First-principles data

LDA gives the (100) face of KGeNO [Pca2$_{1}$, no. 29] (5.7 Å thick) an electron affinity of 2.18 eV.